With DFT-r2SCAN, we obtain for La<sub>2</sub>Ru<sub>3</sub>Mn in R-3m a formation energy of -0.17 eV/atom.